DFT results

Calculations on Ge→P substitution at the NiGe(101)/Ge(111) junction interface (impurity sheet density 1.79×10¹⁴ cm⁻²) with r2SCAN meta-GGA (remark: an idealized interface; this method failed its lab check) yield a substitutional impurity energy on the germanium site in the bulk region of NiGe, referenced to the principal interface site of 0.10 eV.